DFT (r2SCAN) predicts that Vac<sub>O</sub><sup>0</sup> (next to 3 Al and 1 Mg) in MgCdAl<sub>4</sub>O<sub>8</sub> (space group F-43m) (28-atom supercell, referenced to the pure elements) (remark: doubtful) has a ΔE<sub>f</sub> of 7.34 eV.
DFT (r2SCAN) predicts that a neutral H vacancy in fluorite-type LaH2 (space group Fm-3m) (48-atom cell, H-rich) has a ΔE<sub>f</sub> of 1.55 eV.
DFT (PBEsol) predicts that a neutral Ni vacancy in La2Ni2In (space group P4/mbm) (30-atom cell, from the pure elements) has a ΔE<sub>f</sub> of 0.43 eV.
PBE+D3(BJ) gives Al<sub>i</sub><sup>0</sup> in aluminum antimonide (AlSb) (antimony-rich, 54 atoms/cell) a ΔE<sub>f</sub> of 2.44 eV.
DFT (PBE) gives Vac<sub>Mn</sub><sup>0</sup> (site 1 of 2) in CaMn<sub>2</sub>O<sub>4</sub> (space group C2/c) (28-atom supercell, referenced to the pure elements) a ΔE<sub>f</sub> of 2.90 eV.
DFT (PBEsol) gives a neutral Se vacancy in Cd2ZnS2Se (space group I-4m2) (30-atom cell, from the pure elements) a ΔE<sub>f</sub> of 2.37 eV.
DFT (PBE) gives Vac<sub>Si</sub><sup>0</sup> (site 1 of 4) in SiGe (space group Pm) (germanium-rich, 32 atoms/cell) a ΔE<sub>f</sub> of 3.15 eV.
AM05 predicts that Vac<sub>Mn</sub><sup>0</sup> (12-fold site) in Mn<sub>6</sub>SnBi (space group P-6m2) (24-atom supercell, referenced to the pure elements) (remark: doubtful: it includes the strain energy of another functional's geometry) has a ΔE<sub>f</sub> of 0.76 eV.